Simulation summary

Hf₃BN₂ [Immm, No. 71], under biaxial strain of -2.25% in the (001) plane | DFT-r2SCAN | longest B–X distance (X = first-shell neighbor): 2.314 Å | lattice strain Δd/d_0 of the (001) planes: 1.244 %
K₃AuSe₂ (potassium gold selenide) [R3̄c, No. 167] | DFT-PBEsol | average ε_∞: 3.877 | static refractive index n(0) averaged over directions: 1.969 | n_e − n_o: 0.425
Pd₂Si (palladium silicide) [P4/nmm, No. 129] | MS1 | E_form: -0.63 eV atom⁻¹ [measured: Pd2Si (P-62m): formation enthalpy -240 kJ/mol (298 K)]
α-Sn [Fd-3m], +4.5% biaxial strain in the (001) plane, other dimensions held | r2SCAN+D3(BJ) | density of states within about 0.2 eV of the Fermi energy: 0.068 states/eV per atom | total energy per atom referenced to zero strain: 38.39 meV atom⁻¹ | avg. in-plane stress (+ = tension): 3.582 GPa